Calculated properties

* YZr2Pt2Rh (space group I4mm): PET-MAD-S 1.6 (machine-learned potential) highest Γ-point phonon frequency of the simulation cell 190.4 1/cm
* spinel MgIn2O4 (space group Fd-3m): DFT (PBEsol) highest Γ-point phonon frequency of the simulation cell 578.3 1/cm
* YInS3 (space group Cm): rVV10 highest Γ-point phonon frequency of the simulation cell 349.5 1/cm
* LaPt3Al2 (space group P6/mmm): PET-OMat-S (machine-learned potential) highest Γ-point phonon frequency of the simulation cell 397.5 1/cm
* IBrCl2 (space group Cm): PET-OMat-S+D3(BJ) (machine-learned potential) (remark: doubtful: this method may have relaxed the cell to another structure than the given one) highest Γ-point phonon frequency of the simulation cell 290.2 1/cm
* ordered InAs0.75P0.25 (space group Cm): DFT (r2SCAN) highest Γ-point phonon frequency of the simulation cell 301.7 1/cm, mixing energy relative to InP and InAs in the P63mc structure 4.453 meV per atom
* Ti4CuHg3 (space group I4/mmm): MACE-MPA-0 (machine-learned potential) highest Γ-point phonon frequency of the simulation cell 227.0 1/cm, mixing energy relative to TiHg and TiCu in the P4/mmm structure 31.29 meV per atom
* TiNbZr4Zn6 (space group I4/mmm): SevenNet-l3i5 (machine-learned potential) (remark: doubtful: it relaxed to a cell whose proportions differ from the given one's by over 8%) highest Γ-point phonon frequency of the simulation cell 217.1 1/cm, mixing energy relative to TiZr2Zn3 and NbZr2Zn3 in the P4/mmm structure 3.334 meV per atom